Simulation summary

r²SCAN+rVV10 run on silicon (100)-(2×1) with a single fluorine on each dimer atom, etch step (*Si)SiF3 + F(g) → *Si• + SiF4(g) (F• breaking the last Si-Si back bond; once the site has reacted with 2 F2), 1.18 nm² surface cell finished: zero-point correction to the reaction energy (from the separated reactants to the separated products) = 0.05 eV
r²SCAN+rVV10 run on Cl-terminated Si0.5Ge0.5(100)-(2×1) surface with one Cl per dimer atom, etch step (*Si)2GeCl2 + H(g) → (*Si)GeHCl2 + *Si• (H• breaking the Ge-Si back bond, from the Ge side; once the site has reacted with 1 Cl2), Ge site with initial d(Ge–Cl) = 2.14, 2.24 Å and d(Ge–Si) = 2.37, 2.46 Å, 1.22 nm² supercell (remark: includes the strain of a crowded layer; one random arrangement of the alloy) finished: zero-point correction to the reaction energy (from the separated reactants to the product) = 0.20 eV